Calculated properties

WC gives TaAu (Cmme) a N(E) within ~0.2 eV of E$_{F}$ of 0.702 states/eV per atom and a mean Fermi speed of 4.834 10⁵ m/s.

WC predicts that CuSnBi (No. 186) (at 4 GPa) has a N(E) within ~0.2 eV of E$_{F}$ of 0.431 states/eV per atom.

r²SCAN predicts that Al$_{5}$P$_{2}$AsSb$_{2}$ (No. 160) (remark: doubtful: two programs disagree under PBEsol) has a lattice parameter c of 50.37 angstrom.

PET-OMat-S (machine-learned potential) gives CuAgZnSiSe$_{4}$ (No. 82) a v$_{t}$ (polycrystal) of 2.067 km s⁻¹ and a Debye temperature from elastic constants of 241.5 K.